Calculated properties

Sr3NbFe2O9 (P-3m1, no. 164) was studied in r2SCAN, where its unit-cell parameter a equals 5.544 Å and its c-axis length equals 6.816 Å.
Ca2Pd2Zn (C2/m) was studied in r2SCAN, where its unit-cell parameter a equals 9.694 Å, its b equals 5.733 Å, its c-axis length equals 4.243 Å, its theoretical density equals 5.612 g cm⁻³, its nearest-neighbor distance averaged over all atoms equals 2.751 Å and its average distance between Pd and its 10 nearest neighbours equals 2.921 Å.
Within r2SCAN, gallium on the indium site (site 1 of 2) in In4BSb5 (Cm, no. 8) (1 in 12) is found to have a unit-cell parameter a of 7.675 Å, a b of 22.25 Å, a c-axis length of 4.404 Å, a mean dopant-site bond length (CN = 4) of 2.688 Å and a relative change in volume per atom of -1.344 %.
Within HSE06, Ag2ZnTiSe4 (C2) is found to have a unit-cell parameter a of 8.480 Å, a b of 11.28 Å, a c-axis length of 5.995 Å, a theoretical density of 5.281 g cm⁻³, a nearest-neighbor distance averaged over all atoms of 2.473 Å and an average distance between Ti and its 4 nearest neighbours of 2.394 Å.
Within r2SCAN, Mo substituting for Al in Ti3AlC (R-3m) (1 in 7) is found to have a unit-cell parameter a of 5.899 Å, a c-axis length of 7.229 Å, a mean dopant-site bond length (CN = 12) of 2.913 Å and a relative change in volume per atom of 0.352 %.
2H-NbSe2 was studied in r²SCAN+D3(BJ), where its unit-cell parameter a equals 3.459 Å. In experiments on NbSe2 (P63/mmc), a = 3.442 Å (2H).
Ag2GaAlO4 (I-4) was studied in PBEsol, where its unit-cell parameter a equals 4.987 Å, its c-axis length equals 8.332 Å, its theoretical density equals 6.032 g cm⁻³, its nearest-neighbor distance averaged over all atoms equals 1.925 Å and its average distance between Ag and its 4 nearest neighbours equals 2.353 Å.
Within r²SCAN+rVV10, Pb4SnS5 (C2/m, no. 12) is found to have a unit-cell parameter a of 7.239 Å, a b of 4.179 Å and a c-axis length of 17.23 Å.
Tin on the iron site in NaFeO2 (Pc, no. 7) (1 in 8) was studied in HSE06, where its unit-cell parameter a equals 5.817 Å, its b equals 7.127 Å, its c-axis length equals 5.411 Å, its mean dopant-site bond length (CN = 4) equals 2.039 Å and its relative change in volume per atom equals 2.807 %.
Arsenic on the tellurium site (site 5 of 5) in HfTi4Te10 (P-3m1, no. 164) (1 in 30) was studied in r²SCAN+D3(BJ), where its unit-cell parameter a equals 3.819 Å, its c-axis length equals 32.60 Å, its mean dopant-site bond length (CN = 3) equals 2.514 Å and its relative change in volume per atom equals -0.937 %.
Gold on the ruthenium site in CaRu2Ga3 (Cmcm, no. 63) (1 in 8) was studied in r2SCAN, where its unit-cell parameter a equals 9.716 Å, its b equals 7.867 Å, its c-axis length equals 5.714 Å, its mean dopant-site bond length (CN = 8) equals 2.709 Å and its relative change in volume per atom equals 0.920 %.
Within r2SCAN, chlorine on the sulfur site in Sc4PSe2S (P2/m, no. 10) (1 in 4) is found to have a unit-cell parameter a of 6.568 Å, a b of 3.781 Å, a c-axis length of 6.631 Å, a mean dopant-site bond length (CN = 6) of 2.779 Å and a relative change in volume per atom of 0.616 %.